O interstitial in amorphous In-Ga-Zn-O (In:Ga:Zn = 3:1:2) was studied in HSE06 (remark: a learned potential made the glass; not checked against measurements, and a related check on crystals missed), where its standard deviation of ε(0/-2) − E_VBM across sites equals 0.14 eV.